Computed values

| compound | space group | case | functional | remark | result |
|---|---|---|---|---|---|
| ordered Hf0.25Zr0.75O2 | P-42m | V(Zr)× (site 1 of 2), 24-atom cell | AM05 | - | net magnetic moment of the simulation cell (spin only) 4 μ_B; largest single-site spin moment (m_max) 0.554 μ_B |
| ordered In0.5Ga0.5S0.5Se0.5 | P3m1 | V(In)× (next to 1 In and 3 S), 48-atom cell | LDA | doubtful | net magnetic moment of the simulation cell (spin only) 0.000 μ_B; largest single-site spin moment (m_max) 0.000 μ_B |
| AlN | F-43m | Se substituting for N, 1 in 16 | r2SCAN | doubtful | net magnetic moment of the simulation cell (spin only) 0.343 μ_B; largest single-site spin moment (m_max) 0.007 μ_B |
| NiBi2TiS6 | R3 | Ge(Bi) (site 2 of 2), 1 in 8 | PBE | not the ground state; doubtful: the moment doesn't fit the electron count, so bands are partly filled on this k-mesh | net magnetic moment of the simulation cell (spin only) 7.109 μ_B; largest single-site spin moment (m_max) 1.096 μ_B |
| elpasolite (dipotassium sodium aluminum hexafluoride) | - | V(Al)×, 40-atom cell | r2SCAN | - | net magnetic moment of the simulation cell (spin only) 3 μ_B; largest single-site spin moment (m_max) 0.457 μ_B |
| α-quartz silicon(IV) oxide | P3121 | B(Si), 1 in 9 | PBEsol | - | net magnetic moment of the simulation cell (spin only) 1 μ_B; largest single-site spin moment (m_max) 0.200 μ_B |
| ordered HfS0.25Se1.75 | P1 | Bi(Se) (site 5 of 7), 1 in 14 | LDA | doubtful: the moment doesn't fit the electron count, so bands are partly filled on this k-mesh | net magnetic moment of the simulation cell (spin only) 0.598 μ_B; largest single-site spin moment (m_max) 0.097 μ_B |
| Zn3SSe2 | P63mc | I substituting for Se (site 1 of 2), 25% I | PBEsol | doubtful | net magnetic moment of the simulation cell (spin only) 0.469 μ_B; largest single-site spin moment (m_max) 0.120 μ_B |
| ordered Mg0.5Zn0.5O | P3m1 | Ag(Zn), 1 in 9 | LDA | - | net magnetic moment of the simulation cell (spin only) 1 μ_B; largest single-site spin moment (m_max) 0.264 μ_B |
| ordered MgGe0.5Si0.5O3 | R3 | V(Ge)×, 40-atom cell | vdW-DF2 | - | net magnetic moment of the simulation cell (spin only) 4 μ_B; largest single-site spin moment (m_max) 0.578 μ_B |
| ordered Ge0.5Si2.5N4 | Pm | C(N) (site 3 of 8), 1 in 16 | HSE06@PBE | doubtful | net magnetic moment of the simulation cell (spin only) 1 μ_B |
| Rb2PbCl6 | Fm-3m | neutral H interstitial, 36-atom cell | PBEsol | doubtful: the moment doesn't fit the electron count, so bands are partly filled on this k-mesh | net magnetic moment of the simulation cell (spin only) 0.750 μ_B; largest single-site spin moment (m_max) 0.193 μ_B |
| Nb2VN3 | Pmn21 | Vac(Nb)× (site 1 of 2), 24-atom cell | PBEsol | doubtful: the moment doesn't fit the electron count, so bands are partly filled on this k-mesh | net magnetic moment of the simulation cell (spin only) 1.207 μ_B; largest single-site spin moment (m_max) 0.489 μ_B |
| cinnabar (mercury(II) sulfide) | P3221 | Sb(S), 1 in 12 | SCAN | - | net magnetic moment of the simulation cell (spin only) 1 μ_B; largest single-site spin moment (m_max) 0.262 μ_B |
| ScInAl2O6 | R3 | V(Sc)×, 40-atom cell | PBEsol | - | net magnetic moment of the simulation cell (spin only) 3 μ_B; largest single-site spin moment (m_max) 0.389 μ_B |
| Sc4AlInN6 | C2 | C(N) (site 1 of 3), 1 in 24 | r2SCAN | doubtful | net magnetic moment of the simulation cell (spin only) 0.964 μ_B |
| ordered Mg0.4Cd0.2Zn0.4O | Cm | V(Zn)× (site 1 of 2), 30-atom cell | LDA | - | net magnetic moment of the simulation cell (spin only) 2 μ_B; largest single-site spin moment (m_max) 0.389 μ_B |
| ordered Ga1.5Al0.5O3 | R3 | Hg(Ga) (site 1 of 3), 1 in 12 | PBEsol+D3 | - | net magnetic moment of the simulation cell (spin only) 1 μ_B; largest single-site spin moment (m_max) 0.162 μ_B |
| ordered Mg0.4Zn0.6O | Imm2 | N(O) (next to 3 Mg and 1 Zn), 20% N | WC | - | net magnetic moment of the simulation cell (spin only) 1 μ_B; largest single-site spin moment (m_max) 0.776 μ_B |
| BiSbTe3 | R3m | V(Bi)×, 35-atom cell | PBE+D3(BJ) | doubtful | net magnetic moment of the simulation cell (spin only) 0.092 μ_B; largest single-site spin moment (m_max) 0.006 μ_B |
| Cs4PdPtC4 | P-3m1 | Ag(Pd), 1 in 4 | optB88-vdW | doubtful | net magnetic moment of the simulation cell (spin only) 0.499 μ_B; largest single-site spin moment (m_max) 0.099 μ_B |
| Si2C3 | I-4m2 | B(C) (site 4 of 4), 16.7% B | PBE+D3 | doubtful | net magnetic moment of the simulation cell (spin only) 0.077 μ_B; largest single-site spin moment (m_max) 0.028 μ_B |
| Al3AsSb2 | P-4m2 | V(As)×, 24-atom cell | PBE | doubtful | net magnetic moment of the simulation cell (spin only) 0.333 μ_B; largest single-site spin moment (m_max) 0.020 μ_B |
| ordered Ga0.25Al0.75P0.75As0.25 | Pmm2 | V(Al)× (site 3 of 3), 32-atom cell | LDA | doubtful: the cell, or its vacuum, may be too small for this result | net magnetic moment of the simulation cell (spin only) 0.925 μ_B; largest single-site spin moment (m_max) 0.303 μ_B |
| CuCrO2 | C2/m | Sn substituting for Cr, 1 in 8 | WC | doubtful: the moment doesn't fit the electron count, so bands are partly filled on this k-mesh | net magnetic moment of the simulation cell (spin only) 3.376 μ_B; largest single-site spin moment (m_max) 2.744 μ_B |
| ordered Mg0.5Zn0.5Se | P63mc | Cu(Zn), 25% Cu | rSCAN | doubtful: the moment doesn't fit the electron count, so bands are partly filled on this k-mesh | net magnetic moment of the simulation cell (spin only) 0.575 μ_B; largest single-site spin moment (m_max) 0.233 μ_B |
| Ga4P3As | P3m1 | Ge substituting for As, 1 in 4 | HSE06 | doubtful | net magnetic moment of the simulation cell (spin only) 0.000 μ_B; largest single-site spin moment (m_max) 0.000 μ_B |
| MgC4H4O4 | C2 | H(i)×, 26-atom cell | LDA | - | net magnetic moment of the simulation cell (spin only) 1 μ_B; largest single-site spin moment (m_max) 0.663 μ_B |
| InGa2P3 | P21 | V(In)×, 24-atom cell | PBEsol | doubtful | net magnetic moment of the simulation cell (spin only) 0.035 μ_B; largest single-site spin moment (m_max) 0.005 μ_B |
| BC2N | Pmm2 | N(B)×, 32-atom cell | PBEsol | - | net magnetic moment of the simulation cell (spin only) 1.968 μ_B |
| ordered Ge0.25Si0.75 | P3m1 | V(Ge)×, 36-atom cell | r2SCAN | doubtful | net magnetic moment of the simulation cell (spin only) 0.500 μ_B; largest single-site spin moment (m_max) 0.170 μ_B |
| cadmium selenochromite | I41/amd | As(Se), 1 in 16 | B3LYP | - | net magnetic moment of the simulation cell (spin only) 23 μ_B; largest single-site spin moment (m_max) 3.071 μ_B |